Calculated properties

We ran mBEEF on Ru$_2$PtCuAl$_2$(100) (Cmmm) (film thickness 8.3 Å) and found that its work function is 4.95 eV. When In(001) (P4$_1$32) (film thickness 6.0 Å) is calculated with r2SCAN+rVV10, the surface energy σ is 0.49 J/m². In the lab, In (I4/mmm) shows a mean surface energy of 0.63 J/m² (generally measured just below melting point). When the (001) surface of Na4InBr5 (I4/m) (12.2 Å film) is calculated with N12, the conduction band minimum below the vacuum level is 1.55 eV. When Fr$_2$PdH$_6$(110) (Fm$\bar{3}$m) (film thickness 6.4 Å) is calculated with r2SCAN meta-GGA, the VBM depth below vacuum is 5.11 eV. When Hf$_2$ZrTiN$_4$ (P3m1) is calculated with DFT (PBEsol), the formation energy per atom is -1.82 eV atom⁻¹. When LuFeNO(110) (P4/mmm) (film thickness 4.6 Å) is calculated with PBEsol+DMFT, the long-time d-shell moment in the paramagnet (maximum over sites) is 3.793 Bohr magnetons and the maximum instantaneous local moment of a d shell is 3.826 Bohr magnetons. We ran HSE12s+SOC on NbRh(101) (P4/mmm) (film thickness 6.8 Å) and found that its computed band-gap energy is 0.00 eV. In the lab, bulk NbRh (L1_0, P4/mmm) shows a band gap of 0 eV (a metal, no gap). When a $\mathrm{V_{O}}^{0}$ center in Ba$_4$Bi$_2$O (P2$_1$/m) (28-atom supercell) is calculated with r2SCAN+D3(BJ), the computed max. energy gap near E$_F$ is 0.359 eV and the computed energy of the lowest unoccupied state relative to the highest occupied state is 0.000 eV. When Y$_4$Ga$_2$N(001) (I4/mmm) (film thickness 22.3 Å) is calculated with r2SCAN+D3(BJ)+SOC (remark: doubtful: it includes the strain energy of another functional's geometry), the surface energy σ is 0.92 J/m². When the (11-20) surface of Zn3S2Te (P3m1) (4.0 Å film) is calculated with optB88-vdW (remark: doubtful: it includes the strain energy of another functional's geometry), the surface energy σ is 0.41 J/m². We ran PBEsol+D3(BJ) on KO(110) (Cmce) (film thickness 7.2 Å) (remark: doubtful: it includes the strain energy of another functional's geometry) and found that its surface energy σ is 0.58 J/m². When Ag$_2$ZnSnS$_4$ (I$\bar{4}$) is calculated with r2SCAN meta-GGA, the unit-cell parameter a is 5.815 Å and the lattice constant c is 10.86 Å. When it is measured, a = 5.776 Å (tetragonal). When Au$_5$Cu(10$\bar{1}$0) (P$\bar{6}$2m) (film thickness 17.0 Å) is calculated with HSEsol (remark: doubtful: it includes the strain energy of another functional's geometry), the surface energy σ is 1.24 J/m². We ran DFT (PBEsol) on Mg$_2$Cu$_4$SiGeS$_6$Se$_2$ (Cm) and found that its electron band mass is 0.19 mₑ. We ran r2SCAN meta-GGA on InPS2Se2 (C2) and found that its hole effective mass (harmonic mean over directions) is 0.679 mₑ. We ran HSE06 hybrid DFT on RbAu2AsS4 (I222) and found that its formation energy per atom is -0.42 eV atom⁻¹.